DFT results

Calculations on Hf3NbC2N2 (space group P-6m2) with DFT-HSE06 yield an elastic constant C33 of 622.8 GPa, an elastic constant C44 of 120.5 GPa, a Poisson's ratio ν_H in the Hill approximation of 0.244, a polycrystalline longitudinal sound velocity of 6.370 km/s, a transverse wave speed c_T in a polycrystalline solid of 3.705 km/s and an elastic Debye temperature θ_D of 538.5 K. With rev-vdW-DF2, we obtain for B1 Ru3 Zr1 (space group Pm3̄m) a computed E_gap of 0.00 eV. With DFT-HSE06, we obtain for AgBS2 (space group I-42d) (-2% biaxial strain in the (001) plane) a computed E_gap of 3.00 eV. With TPSS, we obtain for Ti3VAl2C2 (space group P3m1) (remark: doubtful: the average over energy may be far from the value at the Fermi level itself, and can even change the other way) an average DOS within approximately ±0.2 eV of the Fermi level of 0.429 states/eV per atom. Calculations on SiSeS (space group I212121) with DFT-PBEsol yield a volume of 23.6 Å³ per atom. With PET-MAD-S 1.6 (machine-learned potential), we obtain for C1 N1 Nb2 Ta2 (space group P3m1) ((0001) plane strained biaxially by +1%) a frequency of the lowest Γ-point optical mode (negative values denote imaginary frequencies) of 46.40 cm-1. With DFT-PBEsol, we obtain for MgInAlTe4 (space group I-4) (+1% uniaxial strain along [100]) a strain energy of 0.246 meV/atom and a uniaxial stress (tension positive) of 0.242 GPa. Calculations on Al1 Co1 Ni1 Ti1 (space group Pmmm) with DFT (LDA) yield an average DOS within approximately ±0.2 eV of the Fermi level of 0.781 states/eV per atom and an average Fermi velocity of 3.383 10⁵ m/s. Calculations on Nb2Al3 (space group P4/m) with HISS+SOC yield a volume of 16.2 Å³ per atom. Calculations on Hf1 Ta2 W3 (space group Cmm2) with HISS+SOC yield a computed E_gap of 0.00 eV. Calculations on CaScCu2Ge2 (space group P-3m1) with DFT-r2SCAN yield a ΔE_f of -0.62 eV atom⁻¹. With WC, we obtain for Fe5 Pb1 (space group P3̄m1) a magnetic moment of 2.00 μ_B/atom. With DFT-r2SCAN, we obtain for C1 Mg1 N2 (space group R3̄m) ((0001) plane strained biaxially by +0.75%) a volume of 10.9 Å³ per atom. With DFT-PBEsol, we obtain for Ta2WB4 (space group Immm) an elastic Debye temperature θ_D of 594.1 K. Calculations on VW4 (space group R-3m) with DFT-HSE06 yield an average DOS within approximately ±0.2 eV of the Fermi level of 0.326 states/eV per atom. Calculations on B1 InP ((110) plane strained biaxially by +1%) with DFT-PBEsol yield an average DOS within approximately ±0.2 eV of the Fermi level of 0.537 states/eV per atom, an average Fermi velocity of 7.393 10⁵ m/s, a strain energy of 2.055 meV/atom and an avg. in-plane stress (+ = tension) of 1.553 GPa. With DFT-HSE06, we obtain for ordered PtS₀.₅Se₀.₅ (space group P4̄m2) (-1% [110] uniaxial strain) a volume of 20.0 Å³ per atom. With DFT-HSE06, we obtain for Hg1 Se1 Te2 Zn2 (space group Imm2) a first-shell Hg bond distance (max.) of 2.802 angstrom. With DFT-r2SCAN, we obtain for Cd1 I4 Li1 Na1 (space group P2/m) a maximum zone-centre vibrational frequency of the computational cell of 218.1 cm-1 and an alloy formation enthalpy from the Cmmm parent compounds Na₂CdI₄ and Li₂CdI₄ of -0.755 meV/atom. Calculations on C1 Hf6 O2 (space group P3̄1m) with DFT-r2SCAN yield a resistivity ρ at 300 K of 124.4 uOhm cm. With DFT-PBEsol, we obtain for C1 Ga1 Hf1 Ta1 (space group P3̄m1) ((112̄0) plane strained biaxially by -0.5%) a frequency of the lowest Γ-point optical mode (negative values denote imaginary frequencies) of 59.36 cm-1. Calculations on Al1 Ru2 Ta1 (space group I4̄m2) with DFT-PBEsol yield a frequency of the lowest Γ-point optical mode (negative values denote imaginary frequencies) of 138.8 cm-1. With HLE17, we obtain for S3 Se3 Sn1 Zr2 (space group P3m1) a hole effective mass m_h* harmonically averaged over directions of 0.342 m0. With DFT-PBEsol, we obtain for Cd2 Mg1 S3 (space group P3m1) ((0001) plane strained biaxially by +3.6%) a hole effective mass m_h* harmonically averaged over directions of 0.423 m0, a strain energy of 18.45 meV/atom and an avg. in-plane stress (+ = tension) of 3.473 GPa.